Rh2NbGa in I4/mmm | r2SCAN meta-GGA | field gradient Vzz (Ga): 2.34 ×10²¹ V/m² | field gradient's asymmetry (Ga): 0.00 | quadrupole coupling size (Ga): 9.69 MHz | highest NQR line (Ga): 4.84 MHz
K3Tl3CaBr8 in R-3m | r2SCAN+rVV10 | field gradient Vzz (K): 0.75 ×10²¹ V/m² | field gradient's asymmetry (K): 0.55 | quadrupole coupling size (K): 1.09 MHz | highest NQR line (K): 0.570 MHz | field gradient Vzz (Tl): 4.45 ×10²¹ V/m² | field gradient's asymmetry (Tl): 0.70